Simulation summary

SiO$_2$(101) (α-cristobalite, single SiOH: 4.9 nm⁻²), C atom (in a molecule with no bond to the surface; bonded to 2 H and 2 C) of intact adsorbed (3-aminopropyl)triethoxysilane, adsorption density 0.61 nm⁻²
functional: r2SCAN ΔSCF on r2SCAN+rVV10 geometries
remark: not checked against measurements
core-level C 1s binding-energy shift (relative to C bonded to 2 H and 2 C in gaseous APTES): 0.46 eV
initial-state part of the C 1s shift (relative to C bonded to 2 H and 2 C in gaseous APTES): 0.99 eV
final-state (screening) part of the C 1s shift (relative to C bonded to 2 H and 2 C in gaseous APTES): -0.53 eV